compound, space group, case, theory, remark, result
surface reaction MoH* + H* = Mo* + H2* on the (111) facet of Mo, -, -, r2SCAN+rVV10//rev-vdW-DF2, this method puts whole depositions too far uphill, ΔEr (each adsorbed species calculated separately) 1.13 eV
an interstitial O2 molecule in amorphous Ga-Zn oxide (Ga:Zn = 1:5), -, "at a site beside a void where it rests at charge 0 as a triplet O2 molecule, with O bonded to no metal, and O bonded to Zn at 2.38 Å", r2SCAN meta-GGA, "a learned potential made the glass; not checked against measurements, and a related check on crystals missed; one site in one model", (0/-) CTL below the CBM 0.87 eV
polar orthorhombic (Pca21) ZrO2 with Si on 6.25% of the cation sites and uncompensated vacancies on 1.56% of the O sites, -, "stress-free, one quasi-random Zr30Si2O63 cell, uniform polarization reversal with oxygen crossing the cation planes, through Pbcm", r2SCAN+rVV10, -, transition-state volume per cation 32.92 Å^3; calculated VBM–CBM gap (at the transition state) 1.31 eV
clean tungsten (110) surface, -, "reaction [C3H7O]* + HfCp(NMe2)3 → NMe2* + [C3H7O]Hf(C5H5)(NMe2)2 (HfCp(NMe2)3 = (cyclopentadienyl)tris(dimethylamido)hafnium) at a full inhibitor layer of isopropanol (bound by iPrOH → C3H7O* + ½ H2; 4.0 per nm²), less one molecule per cell,, 1.48 nm² supercell", r2SCAN+rVV10, not checked against measurements; the top may be a constrained point on the way into the layer, ETS relative to the separated reactants 0.21 eV
bixbyite In2O3, Ia-3, "Ca on In's site, on the 24d site with 6 O neighbours at a mean 2.19 Å", r2SCAN meta-GGA, this charge state isn't settled, "d_min(Ca–O), q = +1 2.25 Å; Ca off-site displacement, q = +1 0.20 Å"
amorphous indium-gallium oxide (1:1 In:Ga), -, "Ga atom (neighbours O at 1.82, 1.85, 1.90 and 2.31 Å; H at 1.69 Å; nearest metal Ga at 2.95 Å; 1.69 Å from the defect) at an O vacancy holding one H (charge +1; as H on metal; the missing O was bonded to 3 In and 1 Ga; nearest metals Ga at 1.8 Å, In at 2.3 Å, In at 2.4 Å, Ga at 3.2 Å and In at 3.3 Å)", LAK ΔSCF on r2SCAN geometries, "not checked against measurements; a learned potential made the glass; without the cell's charged background, about 0.2 eV higher per unit of positive charge", "Ga 2p chemical shift in binding energy, referenced to the average of all Ga sites in the defect-free film 0.11 eV"
elementary step Al(CH3)3* + TaCl5* → Al(CH3)3Cl* + TaCl4* on Al-terminated Al3Ta(110), -, -, harmonic transition-state theory on r2SCAN+rVV10//rev-vdW-DF2, the same calculation in rev-vdW-DF2 missed its lab check on barriers; further bonds break past the saddle, log10 of the forward reaction rate per site in s⁻¹ at unit coverages and 200 °C 5.0; log10 of the forward reaction rate per site in s⁻¹ at unit coverages and 300 °C 6.1; log10 of the forward reaction rate per site in s⁻¹ at unit coverages and 400 °C 7.0
unsupported 4-cation-layer Hf0.5Zr0.5O2 (110) slab cleaved from the tetragonal P42/nmc phase, -, "Miller indices referred to a 3.6 × 3.6 × 5.2 Å cell, alternating Hf and Zr planes, 2 H2O adsorbed per 26 Å² cell on each surface", HSE06 on r2SCAN+rVV10 geometries, not checked against measurements; the bare film was held to its symmetry; sensitive to the arrangement of H, "ionization energy shift with respect to the bare film (referenced to the bulk band edge, average of both faces) -2.44 eV"
ZrSiO4, I41/amd, "oxygen–silicon divacancy, charge-state-specific ground-state geometry", DD-r2SCAN, the supercell may bias an open shell's anisotropy; not checked against measurements, "formation energy shift per percent of tensile biaxial (001) strain, q = -3, at EF = EV -85 meV/%; strain sensitivity of the defect formation energy under [100] uniaxial tensile stress, signed minimum over orientations (q = -3, Fermi level at VBM) -46 meV/%; formation energy change per unit tensile strain under [100] uniaxial stress, highest value over orientations, q = -3, EF at the valence band maximum -35 meV/%"
amorphous SiO2 with 4.1 OH per nm², -, -, r2SCAN+rVV10, "one small patch, and a learned potential made the glass; the surface is metastable, as it has a lower form; a thin slab's edges, which may be those of its other face", valence band edge energy on the absolute vacuum scale -8.15 eV; EC relative to E_vac -1.93 eV
"Cu_4 supported on Ge(100)(2×1)-H, two H per dimer (one on each dimer atom)", -, energetically preferred 3D or upright adsorption geometry, r2SCAN+rVV10, an atom lies within the surface, "smallest Cu-Cu separation within the cluster 2.35 Å; minimum distance to surface H atoms 1.66 Å; Q_Bader of the cluster 0.19 e; ms of the cluster (Hirshfeld, net) 0.0 μB; E_adh, frozen free-cluster reference (positive = bound) 4.28 eV"
diamond cubic Si, Fd-3m, "gold at a substitutional site, M_tot = 2 μ_B at q = +1, M_tot = 1 μ_B at q = 0", DD-r2SCAN, the spin is unsure; such values missed their lab check, "Eem for electron capture at q = +1 (vertical, if radiative) 0.83 eV; vertical photoionisation energy for electron release from charge state 0 1.01 eV; vertical emission energy for radiative hole capture at charge state 0 0.14 eV; vertical photoionization energy for hole emission from charge state +1 0.32 eV"
bare Cu(111), -, "C atom (in CH3; bonded to 3 H, and to 3 Cu of the surface) of the adsorbed product of the step SiMe3* → SiMe2* + Me* (earlier: SiMe3(NMe2) dissociates at its bond to NMe2), coverage 1.14 per nm²", r2SCAN ΔSCF on r2SCAN+rVV10 geometries, not checked against measurements; the product may have lower forms, "C 1s core-electron binding energy shift (ΔCEBE) from C with 3 H and one Si as bonded neighbours in an isolated DMATMS molecule, adsorbate-free work function added -1.12 eV; initial-state shift ΔE_init(C 1s) relative to C bonded to 3 H and Si in a free SiMe3(NMe2) molecule, corrected by adding the work function of the slab without adsorbate 2.10 eV; relaxation contribution to the C 1s XPS chemical shift (referenced to C with 3 H and one Si as bonded neighbors in TMSDMA vapor, work function of the surface before adsorption added) -3.22 eV"
zincblende AlAs, -, "selenium dopant on an arsenic site, charge state +1, free-carrier scattering neglected, defect concentration 1 × 10²⁰ cm⁻³", r2SCAN + T-matrix and Boltzmann transport, this method missed its lab check on dopants that give free carriers; the change in the bonds probably reaches beyond the atoms calculated, lattice thermal conductivity at 300 K with defect scattering from the mass difference only 99.6 W/(m·K)
SF2 + Br⁻ channel of DEA to gaseous SF2Br, -, -, PBE0-D3(BJ)//ωB97X-D3(BJ), not checked against measurements, thermochemical threshold at 0 K -2.44 eV
"(Mg, Ta)-codoped w-AlN with Mg on 25% and Ta on 12.5% of cation sites", -, "(0001) film, +1% biaxial strain, one Al30Mg12Ta6N48 SQS, lowest-barrier unconstrained switching path found, 48 f.u.", r2SCAN meta-GGA, not checked against measurements, ferroelectric switching energy barrier 57.0 meV per formula unit
Gd-doped anatase TiO2 with 2 Gd substituting for Ti and 1 oxygen vacancy per 16 formula units, -, "lowest-energy configuration found, zero stress, space group P1, axes of the ideal anatase cell with a ≤ b", PBEsol on r2SCAN+rVV10 geometries, not checked against measurements; the anatase cell is probably only metastable, "avg. O Born effective charge (BEC, aa component) -2.89 e; mean Born charge of oxygen in the b direction -3.06 e; mean Z*cc(O) -2.67 e"
a Si dangling bond (backed by three C) with added F near the interface of SiO2 on 4H-SiC(1-100), -, 0.4 Å into the 4H-SiC from interface 2, HSE06 hybrid DFT, one site in one model; shallow levels aren't counted; a lower structure may be missing, most stable charge state from the VBM to the CBM of 4H-SiC 0.00 e
free-standing (101) slab of nonpolar orthorhombic (Pbcn) HfO2 with 8 cation layers, -, "top and bottom surfaces each with 3 H2O added per 41 Å², Miller indices of the 4.9 × 5.7 × 5.2 Å cell", r2SCAN+rVV10, not checked against measurements, "cation layer 1 effective coordination number (layers numbered from the surface, mean of top and bottom) 5.6; cation layer 2 effective coordination number (layers numbered from the surface, mean of top and bottom) 5.9; cation layer 3 effective coordination number (layers numbered from the surface, mean of top and bottom) 5.9; cation layer 4 effective coordination number (layers numbered from the surface, mean of top and bottom) 5.9"
epsilon-NiIn, P6/mmm, -, r2SCAN + Boltzmann transport, this method missed its lab check, "electron mean free path in the a direction at 295 K, as the ρλ product over the electron-phonon resistivity 13.3 nm; c-axis electron mean free path at 295 K, ρλ/ρph 17.6 nm; current-weighted average electronic mean free path in the a direction at 295 K 16.2 nm; c-axis electron mean free path at 295 K (current-weighted average) 18.9 nm"
the gas-phase reaction Zr(NMe2)2(OiPr)2 → Zr(NMe2)(OiPr)2 + NMe2, -, -, a collision-limit estimate on ωB97M(2)//PBE0-D3(BJ), not checked against measurements, "log10 k∞ (s⁻¹), upper bound, 200 °C -19.9; log10 k∞ (s⁻¹), upper bound, 300 °C -12.9; log10 k∞ (s⁻¹), upper bound, 400 °C -8.1"
polar o-HfO2 with 6.25% of the cations replaced by La and 1.56% of the O sites left vacant as compensation, -, "film orientation (001), +1% biaxial strain, Hf30La2O63 simulation cell, one quasi-random structure", DFT (PBEsol), not checked against measurements, calculated VBM–CBM gap (counting any defect levels) 3.49 eV
amorphous gallium-zinc oxide (1:1 Ga:Zn), -, "Zn atom (bonded to 4 O; to 5 O without the defect; 2.90 Å from the defect) at an O vacancy holding two H (charge +2; as one H on metal and a hydroxyl; the missing O was bonded to 2 Ga and 2 Zn; nearest metals Ga at 1.8 Å, Zn at 2.6 Å, Zn at 2.9 Å, Ga at 3.0 Å and Zn at 3.1 Å)", LAK on r2SCAN geometries, "such values missed their lab check; a learned potential made the glass; the sign means little, as η is near 1", ⁶⁷Zn NQCC (C_Q) -15.3 MHz
"loss of one H atom from adsorbed CH2NH to the N/Ti-terminated TiN(100) surface, leaving CHNH* and H*", -, -, rev-vdW-DF2, -, TS C···H distance (bond cleavage) 1.80 Å; TS imaginary mode frequency with a frozen slab (absolute value) 505 1/cm; net charge on the adsorbate at the saddle point (Bader partitioning) -0.33 e; ΔZPE‡ (forward) -0.11 eV